Compound & Space group & Theory & Remark & Energy of mixing ΔE_mix (reference states: Cu2CdSiSe2Te2 and Cu2CdGeSe2Te2, both in space group C2) [meV atom⁻¹] \\
\hline
Cu4Cd2SiGeSe4Te4 & P1, #1 & r²SCAN0 & doubtful: it includes the strain energy of another functional's geometry & 0.486 \\